formula  space group  case  functional  R at 589 nm [%]  optical constant n at 589 nm  optical constant n at 193 nm  Im(ñ) at 193 nm
CaYPd4Si2P2  P4mm  uniaxial strain ε = +3% along [110]  SG4  47.40  2.667  1.884  1.766